Calculated properties

Compound	System	Method	Remark	Substitution energy (Mo taken from solid Mo, Ni returned to ferromagnetic solid Ni) [eV]	Segregation energy (from the like site 4.0 Å deep, negative if this site is favored) [eV]
Mo in place of one Ni atom 0.3 Å below the Ni/Si-terminated NiSi(111) surface	axes b < a < c, Mo relaxes off the site	RPBE on rescaled rev-vdW-DF2 geometries	the same calculation in rev-vdW-DF2 missed its lab check on pure metals	1.18	-0.12